First-principles data

alpha-Ga₂O₃, Mg_Ga defect, charge state +1, free-carrier scattering neglected, defect concentration 1 × 10²⁰ cm⁻³, directionally averaged | r2SCAN + T-matrix and Boltzmann transport (remark: this method missed its lab check on dopants that give free carriers) | lattice thermal conductivity at 300 K (with only the defect's mass change) 15.9 W/(m K)